Computed values

A Hᵢ⁰ center in Bi₂WO₆ (bismuth tungstate) (space group P4₂/mnm, #136) (36-atom cell, μ_i = μ_i(pure element)) was studied in r2SCAN+D3(BJ), where its defect formation enthalpy ΔH_f equals 2.04 eV. An As_Al⁰ center in In₃AlAs₄ (space group I4̄2m, #121) (40-atom cell, μ_i = μ_i(pure element)) was studied in r2SCAN+D3(BJ)-ATM (remark: doubtful), where its defect formation enthalpy ΔH_f equals 2.59 eV. Within r2SCAN+SOC, a Pt_Mo⁰ center in MoPt₃ (space group P4/mmm, #123) (supercell size: 36 atoms, chemical potential limit: Mo-rich) (remark: doubtful: it includes the strain energy of another functional's geometry) is found to have a defect formation enthalpy ΔH_f of 0.98 eV. A V_Mo⁰ center (site 4 of 4) in Nb₃Mo₁₃ (space group Pm3̄m, #221) (supercell size: 32 atoms, chemical potential limit: Mo-rich) was studied in r2SCAN+D3(BJ) (remark: doubtful), where its defect formation enthalpy ΔH_f equals 3.72 eV. Within GGA-PBEsol, a neutral Te vacancy in Ti3Te (space group Pm-3n) (32-atom cell, Ti-rich) is found to have a defect formation enthalpy ΔH_f of 3.07 eV. Within vdW-DF2, a V_In⁰ center (site 5 of 5) in In₅Al₃PSb₇ (space group Pm, #6) (32-atom cell, μ_i = μ_i(pure element)) (remark: doubtful: it includes the strain energy of another functional's geometry) is found to have a defect formation enthalpy ΔH_f of 0.40 eV. Within HSE, a neutral O interstitial in Ta8Nb (space group I4/mmm) (27-atom cell, Nb-rich) (remark: doubtful: it includes the strain energy of another functional's geometry) is found to have a defect formation enthalpy ΔH_f of -4.36 eV. Within GAM, a Tiᵢ⁰ center in TiBr₂ (titanium dibromide) (space group C2/m, #12) (supercell size: 36 atoms, chemical potential limit: Ti-rich) (remark: doubtful: it includes the strain energy of another functional's geometry) is found to have a defect formation enthalpy ΔH_f of 3.25 eV. Neutral antisite S on the Re sublattice (next to 6 S) in MoReS3Se (space group Cm) (supercell size: 24 atoms, reference: pure elements) was studied in rVV10, where its defect formation enthalpy ΔH_f equals 2.94 eV. Within r2SCAN+rVV10, a neutral Cl vacancy in MnCl2Br2 (space group P-1) (30-atom cell, from the pure elements) (remark: doubtful: it includes the strain energy of another functional's geometry) is found to have a defect formation enthalpy ΔH_f of 1.26 eV. A Co_Sb⁰ center (next to 1 Au, 1 Co and 2 Sb) in Co₃AuSb₁₂ (space group R3̄, #148) (32-atom cell, μ_i = μ_i(pure element)) was studied in r²SCAN, where its defect formation enthalpy ΔH_f equals 1.49 eV. An In_Al⁰ center (site 2 of 5) in In₂Al₅AsSb₆ (space group Imm2, #44) (28-atom cell, μ_i = μ_i(pure element)) was studied in MACE-MPA-0 (machine-learned potential), where its defect formation enthalpy ΔH_f equals 0.15 eV. A V_Zr⁰ center (4-fold site) in Zr₃Ge₂ (space group P4/mbm, #127) (supercell size: 30 atoms, chemical potential limit: Zr-rich) was studied in GGA-PBEsol, where its defect formation enthalpy ΔH_f equals 3.19 eV. Within MACE-MPA-0 (machine-learned potential), a V_Zr⁰ center (site 1 of 2) in Lu₄Zr₃O₁₂ (space group P1̄, #2) (38-atom cell, μ_i = μ_i(pure element)) is found to have a defect formation enthalpy ΔH_f of 15.25 eV. A V_Si⁰ center (5-fold site) in Ca₂Rh₄AlSi₃ (space group P4̄m2, #115) (40-atom cell, μ_i = μ_i(pure element)) was studied in PET-OMAD-S (machine-learned potential), where its defect formation enthalpy ΔH_f equals 3.41 eV. Within PET-OMAD-S (machine-learned potential), a V_S⁰ center (site 4 of 4) in TaMoS₄ (space group R3m, #160) (24-atom cell, μ_i = μ_i(pure element)) (remark: doubtful: it includes the strain energy of another functional's geometry) is found to have a defect formation enthalpy ΔH_f of 3.27 eV. Within GGA-PBEsol, a v_V⁰ center (14-fold site) in V₈Ni (space group I4/mmm, #139) (supercell size: 27 atoms, chemical potential limit: V-rich) is found to have a defect formation enthalpy ΔH_f of 2.79 eV. Within GGA-PBEsol, a neutral Ga vacancy (site 1 of 3) in InGa5AsSb5 (space group P2) (24-atom cell, from the pure elements) (remark: doubtful: the k-mesh, or the interpolation on it, may be too coarse) is found to have a defect formation enthalpy ΔH_f of 1.78 eV. Within GGA-PBEsol, a V_Zn⁰ center in ScPtZn (space group P31m, #157) (27-atom cell, μ_i = μ_i(pure element)) is found to have a defect formation enthalpy ΔH_f of 1.52 eV. A neutral Ru vacancy in RuNiCu2Al4 (space group Amm2) (32-atom cell, from the pure elements) was studied in PET-OMat-S (machine-learned potential), where its defect formation enthalpy ΔH_f equals 1.62 eV. An Oᵢ⁰ center in YScIn₂N₄ (space group Cmmm, #65) (32-atom cell, μ_i = μ_i(pure element)) was studied in GGA-PBEsol, where its defect formation enthalpy ΔH_f equals 0.09 eV. A V_Te⁰ center (next to 1 Mg, 2 Pb and 3 Sn) in MgPbSn₂Te₄ (space group P2/m, #10) (32-atom cell, μ_i = μ_i(pure element)) was studied in GGA-PBEsol, where its defect formation enthalpy ΔH_f equals 2.06 eV. Within DFT-LDA, a neutral Ti-on-Al antisite in TiAlN2 (space group I-42d) (32-atom cell, from the pure elements) is found to have a defect formation enthalpy ΔH_f of -0.88 eV. A Ru_Hf⁰ center in Sc₂HfRu₃ (space group P3̄m1, #164) (36-atom cell, μ_i = μ_i(pure element)) was studied in TM (remark: doubtful: it includes the strain energy of another functional's geometry), where its defect formation enthalpy ΔH_f equals 2.38 eV. An Al_Ti⁰ center (site 2 of 3) in Ti₃TaCoAl₅ (space group P4mm, #99) (40-atom cell, μ_i = μ_i(pure element)) was studied in GGA-PBEsol, where its defect formation enthalpy ΔH_f equals 0.39 eV. A Teᵢ⁰ center in SnGe₄Se₄Te (space group Cm, #8) (30-atom cell, μ_i = μ_i(pure element)) was studied in PET-OMAD-S (machine-learned potential), where its defect formation enthalpy ΔH_f equals 1.61 eV. A V_Zn⁰ center (site 2 of 3) in Mg₃Cd₂Zn₃O₈ (space group P3m1, #156) (48-atom cell, μ_i = μ_i(pure element)) was studied in r²SCAN, where its defect formation enthalpy ΔH_f equals 6.08 eV. A V_O⁰ center (site 2 of 2) in Ca₂ZnO₃ (space group Immm, #71) (30-atom cell, μ_i = μ_i(pure element)) was studied in GGA-PBEsol, where its defect formation enthalpy ΔH_f equals 5.31 eV. A neutral Cu vacancy (site 2 of 4) in Ag2Cu7Al3 (space group Imm2) (36-atom cell, from the pure elements) was studied in GGA-PBEsol, where its defect formation enthalpy ΔH_f equals 0.88 eV. Within r2SCAN+SOC, a Hᵢ⁰ center in ScCu₃Ga₂ (space group P6₃/mmc, #194) (36-atom cell, μ_i = μ_i(pure element)) (remark: doubtful: it includes the strain energy of another functional's geometry) is found to have a defect formation enthalpy ΔH_f of -0.26 eV. A La_Na⁰ center (site 2 of 2) in Na₂LaBiTe₄ (space group P2/m, #10) (32-atom cell, μ_i = μ_i(pure element)) was studied in SevenNet-0 (machine-learned potential), where its defect formation enthalpy ΔH_f equals -1.75 eV. A Ta_W⁰ center in TaWS₄ (space group Pmmn, #59) (24-atom cell, μ_i = μ_i(pure element)) was studied in HSE06+D3(BJ) (remark: doubtful: it includes the strain energy of another functional's geometry), where its defect formation enthalpy ΔH_f equals -0.94 eV.